Calculated properties

rhombohedral InGaZnO4 (R3m) with Sn substituting for 25% of the Zn (3.1×10²¹ dopants per cm³), Ga and Zn ordered into separate layers, periodic C1h impurity centers in the neutral charge state, lattice vectors from r2SCAN before doping, SOC off by TASK on r²SCAN geometries (remark: not checked against measurements; the host is distorted throughout the cell; another form is close in energy, and other methods may prefer it) → calculated band center of the Sn s-derived in-gap state above the valence band edge 2.64 eV, calculated minimum energy of the Sn s in-gap band above the VBM 2.16 eV, calculated Sn s in-gap band maximum above the valence-band maximum 2.88 eV, filled fraction of the Sn s in-gap level 100 %, Sn share of the in-gap Sn s level 31 %